First-principles data

Calculations on an In atom (bonded to 6 O at 2.07 to 2.28 Å) in amorphous ternary oxide containing indium and zinc in a mole ratio of 5 to 1 (quenched sample no. 3, free of defects) with LAK on r2SCAN geometries (remark: such values missed their lab check, which had only other elements; a learned potential made the glass; the sign means little, as η is near 1) yield a ¹¹⁵In NMR quadrupolar coupling parameter C_Q of 144 MHz. With rev-vdW-DF2, we obtain for the splitting of surface-bound SiH3N(CH3)2 into adsorbed SiH2N(CH3)2 and one hydrogen adatom on the silicon-terminated (10-12) face of TaSi2 precovered with 7.9 chlorine atoms per square nanometer (surface cell area 1.53 nm²) (remark: this method missed its lab check on clean surfaces' barriers; the layer has a lower arrangement that the search missed; the surface itself rearranges; the layer rearranges into a higher form than its reference, and a lower one may exist; may include a further rebuilding of the surface; any barrier to entering the layer is left out) an energy of the activated complex relative to the reactant in the gas phase of -0.55 eV. With r2SCAN+rVV10, we obtain for a slab model of the monoclinic ZrO2 (001) surface (P21/c, free-standing, 6 cation layers) (2×1 supercell, non-passivated, 1 La_Zr and 1 F_O in each 54 Å² cell, dopants placed in the second cation layer) (remark: not checked against measurements) an average bond-vector distortion on doping, cation layer 1 counted from the dopant side of 0.13 Å, an average bond-vector distortion on doping, cation layer 2 counted from the dopant side of 0.20 Å, an average bond-vector distortion on doping, cation layer 3 counted from the dopant side of 0.12 Å, an average bond-vector distortion on doping, cation layer 4 counted from the dopant side of 0.04 Å, an average bond-vector distortion on doping, cation layer 5 counted from the dopant side of 0.02 Å and an average bond-vector distortion on doping, cation layer 6 counted from the dopant side of 0.02 Å. Calculations on the gas-phase reaction SbH2Et → SbH3 + C2H4 with ωB97M-V//PBE0-D3(BJ) (remark: not checked against measurements) yield a ΔH‡ (298 K), one step of 258.1 kJ/mol, a Gibbs free energy of activation at 298 K and 1 bar (one step) of 257 kJ/mol, a Gibbs free energy of activation at 500 K and 1 bar (one step) of 256 kJ/mol and a Gibbs free energy of activation at 700 K and 1 bar (one step) of 255 kJ/mol. Calculations on Si substituting for Sb (SiSb) in Al4Sb3As [P-43m, cubic] (alloy with an ordered atomic arrangement) with r2SCAN+rVV10 yield a N_unpaired (q = 0) of 1, a N_unpaired (q = -1) of 0.0 and a m_loc(Si), q = 0, PAW-sphere projection of 0.08 Bohr magnetons. With rev-vdW-DF2 on r2SCAN+rVV10 geometries, we obtain for the reaction Si-O + HBr → Si-Br + H-O of one molecule with one Si-O bond in FSG (SiOF) with 7 at.% F (modeled as Si36F8O68) (attack on Si bonded to 4 O, cleaving one 1.63 Å bond to O that bridges 2 Si at 128°, site chosen for low product energy) (remark: not checked against measurements; the glass is a bond-switching model) a pre-reaction complex (PRC) formation energy from the free gas molecule and the empty glass host of 0.24 eV. Calculations on an ordered monolayer of the carboxylic acid C13H10O2 (R-COOH → RCOO* + H*, R = biphenyl-4-yl, H* on a surface anion) on unfunctionalized AlN(10-10) (coverage 3.24 molecules nm⁻², 1 per surface cell) with BEEF-vdW on rev-vdW-DF2 geometries (remark: not checked against measurements) yield a ΔE_rxn per molecule (vs uncoated surface + gas, negative if favourable) of -4.90 eV. Calculations on the band of the Si-H stretch of SiH3 bonded to C (the lower in wavenumber of 2 such; 2 modes per cell) at the reacting site after the step SiH4(g) → SiH3* + H* (at the two atoms of one dimer (bare Si and bare C)) on bare Si(001) slab with the (2×1) reconstruction (cell area 2.4 nm²) with rev-vdW-DF2 (remark: not checked against measurements; another conformer than in r2SCAN+rVV10; the product may have lower forms) yield an IR intensity per cell with the field normal to the surface of 21 km/mol.